Simulation summary

At the vdW-DF-C09 level, CuSiSO<sub>2</sub> (Pmc2<sub>1</sub>) (remark: doubtful: the run may have ended in a false, metastable or unconverged electronic or spin state) shows a largest spin moment on one atom of 0.000 μB.
According to GGA-PBEsol, W2Pt (I4/mcm) has a formation energy of 0.1 eV/atom.
At the HSE level, Heusler MnRu<sub>2</sub>Sb shows a volume of 15 Å³/atom.
At the GGA-PBEsol level, TiNbCAs (P6<sub>3</sub>mc) shows a density of states within about 0.2 eV of the Fermi level of 0.247 states/eV per atom, a shear modulus (Hill average) of 134.8 GPa, a Young's modulus (Hill average) of 331.5 GPa, an elastic constant C11 of 340.4 GPa, an elastic constant C12 of 116.6 GPa and an elastic constant C13 of 143.2 GPa.
At the evGW0@r²SCAN level, MgC<sub>2</sub> (magnesium carbide) (P4<sub>2</sub>/mnm) shows a theoretical band gap of 4.7 eV.
At the r²SCAN level, YNi<sub>2</sub>B<sub>2</sub> (yttrium nickel boride) (C2/c) shows a phonon-limited resistivity at 300 K of 43 μΩ cm.
According to PBEsol+D3, K<sub>2</sub>CsSbO<sub>4</sub> (I-4) has a formation energy of -1.6 eV/atom.
At the SevenNet-0 (machine-learned potential) level, HfTi<sub>2</sub>WN<sub>4</sub> (hafnium titanium tungsten nitride) (Pmm2) shows a shear modulus (Hill average) of 113.8 GPa, a Young's modulus (Hill average) of 302.9 GPa, a Poisson's ratio (Hill average) of 0.331, a longitudinal speed of sound in a polycrystal of 6.576 km/s, a transverse speed of sound in a polycrystal of 3.306 km/s and an elastic Debye temperature of 508.1 K.
At the r²SCAN+D3(BJ)-ATM level, SrBiO<sub>3</sub> (strontium bismuth oxide) (R3) shows a formation energy of -2.0 eV/atom.
At the SevenNet-l3i5 (machine-learned potential) level, AgHgBiF<sub>6</sub> (silver mercury bismuth fluoride) (P3) shows a bulk modulus of 77 GPa.
According to GGA-PBEsol, monoclinic KAuCl2 (C2/m, #12) has a mean electronic relative permittivity of 2.435 and a long-wavelength refractive index (mean over directions) of 1.560.
At the PBEsol+DMFT level, Ti2Sn (I4/mmm) shows a largest lasting moment of a d shell in the paramagnet of 0.195 μB, a largest instantaneous moment of a d shell of 1.682 μB and a mass enhancement of the quasiparticles of 1.225.